Calculated properties

Calculations on Ir4PdAuZn6 (space group I4/mmm) (-1% uniaxial strain along [001]) with HSEsol yield a cell volume per atom of 13.6 Å³/atom.
With PET-OMAD-S (machine-learned potential), we obtain for trigonal Cu2Sn3 (space group P-3m1) a cell volume per atom of 20.7 Å³/atom.
With DFT (r2SCAN), we obtain for monoclinic AgAlGeSe2S2 (space group C2) a cell volume per atom of 23.8 Å³/atom.
With DFT (LDA), we obtain for tetragonal CaLaSe2 (space group P4/mmm) a cell volume per atom of 25.8 Å³/atom.